First-principles data

crystal, case, method, remark, result
silicon-doped wurtzite Al0.75Sc0.25N (6.25% of the cation sites) with 2.08% compensating cation vacancies, "(0001) film, equibiaxial strain -1%, one SQS realization (Al32Sc12Si3N48), lowest unconstrained path found for polarization switching in 48 f.u.", r²SCAN+rVV10, -, saddle-point volume per cation site 22.56 Å^3; saddle-point c/a ratio 1.620; calculated band gap (at the transition state) 3.2 eV
polar Pca2₁ HfO2 with cation-site fractions of 3.12% Ba and 3.12% Mo, "fully relaxed, one Hf30BaMoO64 SQS, uniform shift-across (SA) switching path through Pbcm, O passing through the cation planes", r²SCAN+rVV10, -, saddle-point volume per cation site 32.93 Å^3; calculated band gap (at the transition state) 1.8 eV
wurtzite GaN with Li on 16.7% of the cation sites and Nb on 16.7% of the cation sites, "stress-free, one quasi-random Ga32Li8Nb8N48 cell, uniform polarization reversal through the layered hexagonal structure", r²SCAN+rVV10, -, saddle-point volume per cation site 22.70 Å^3; saddle-point c/a ratio 1.362
"zinc-blende-type AlN alloyed with Li and P at cation fractions of 12.5% and 12.5%, respectively", "0 GPa, Al36Li6P6N48 quasirandom supercell, single configuration", r²SCAN+rVV10, -, V per cation 20.42 Å^3
polar Pca2₁ HfO2 with cation-site fractions of 6.25% Y and 6.25% Nb, "(001) film, equibiaxial strain 0%, one SQS realization (Hf28Y2Nb2O64), lowest unconstrained path found for polarization switching in 32 f.u.", r²SCAN+rVV10, -, saddle-point volume per cation site 33.32 Å^3; calculated band gap (at the transition state) 3.5 eV
"cation–anion codoped Pca2₁ ZrO2 (Y on 6.25% of cation sites, H on 3.12% of anion sites)", "cell relaxed to zero stress, single Zr30Y2O62H2 SQS, lowest-energy polarization inversion path found with no imposed uniformity, 32 f.u.", r²SCAN+rVV10, -, saddle-point volume per cation site 34.19 Å^3; calculated band gap (at the transition state) 4.5 eV
antipolar o-HfO2 (Pbca) with 3.12% of cation sites occupied by Ca and 6.25% by Ta, "0 GPa, Hf29Ta2CaO64 quasirandom supercell, single configuration", r²SCAN+rVV10, -, V per cation 32.88 Å^3
"La,Ce-codoped polar orthorhombic (Pca2_1) Hf0.5Zr0.5O2 with La on 6.25% and Ce on 3.12% of the cation sites and compensating vacancies on 1.56% of the O sites", "zero stress, single Zr15Hf14La2CeO63 SQS cell, homogeneous polarization switching with polar and spacer layers interchanged", r²SCAN+rVV10, -, saddle-point volume per cation site 34.48 Å^3; calculated band gap (at the transition state) 2.5 eV
polar Pca2₁ Hf0.5Zr0.5O2 with cation-site fractions of 6.25% La and 6.25% P, "cell relaxed to zero stress, single Hf14Zr14La2P2O64 SQS, lowest-energy polarization inversion path found with no imposed uniformity, 32 f.u.", r²SCAN+rVV10, the polar phase is strongly distorted; a more distorted form of the stress-free polar phase is lower, saddle-point volume per cation site 34.37 Å^3; calculated band gap (at the transition state) 4.2 eV
polar orthorhombic (Pca21) Hf0.5Zr0.5O2 with La on 6.25% of the cation sites and Ta on 6.25% of the cation sites, "(001) film at 0% biaxial strain, one quasi-random Hf14Zr14La2Ta2O64 cell, uniform polarization reversal with the polar and spacer layers swapping roles", r²SCAN+rVV10, -, saddle-point volume per cation site 34.14 Å^3; calculated band gap (at the transition state) 4.3 eV
"wz-GaN:Be,Zr with 16.7% Be and 16.7% Zr as percentages of all cation sites", "zero external stress, single Ga32Be8Zr8N48 SQS cell, concerted ferroelectric switching via layered hexagonal geometry", r²SCAN+rVV10, -, saddle-point volume per cation site 22.49 Å^3; saddle-point c/a ratio 1.447; calculated band gap (at the transition state) 1.5 eV
polar orthorhombic HfO2 (space group 29) with cation-site Ca at 6.25% and compensating O vacancies on 3.12% of the O sublattice, "(001) film, equibiaxial strain +2%, one SQS realization (Hf30Ca2O62), lowest unconstrained path found for polarization switching in 32 f.u.", r²SCAN+rVV10, -, saddle-point volume per cation site 34.47 Å^3; calculated band gap (at the transition state) 4.0 eV
layered hexagonal (held flat) AlN with Zn on 12.5% of the cation sites and Ge on 12.5% of the cation sites, "stress-free, one quasi-random Al36Zn6Ge6N48 cell", r²SCAN+rVV10, -, V per cation 20.10 Å^3; lattice parameter ratio c/a 1.289
"AlN, layered hexagonal, buckling suppressed by constraint, cation-site dopants Zn (16.7%) and Zr (16.7%)", "epitaxially strained to the (0001) plane of the wurtzite phase at -2% biaxial strain, single Al32Zn8Zr8N48 SQS", r²SCAN+rVV10, -, V per cation 20.74 Å^3; lattice parameter ratio c/a 1.523; half the trace of the in-plane stress tensor (tensile positive) -34.2 GPa
"ZnO, layered hexagonal, buckling suppressed by constraint, cation-site dopants Li (8.33%) and B (8.33%)", "0 GPa, Zn40Li4B4O48 quasirandom supercell, single configuration", r²SCAN+rVV10, -, V per cation 21.78 Å^3; lattice parameter ratio c/a 1.344
wurtzite AlN with Li on 12.5% of the cation sites and Si on 25% of the cation sites, "stress-free, one quasi-random Al30Si12Li6N48 cell, lowest unconstrained path found for polarization reversal in 48 formula units", r²SCAN+rVV10, -, saddle-point volume per cation site 20.52 Å^3; saddle-point c/a ratio 1.627; calculated band gap (at the transition state) 2.8 eV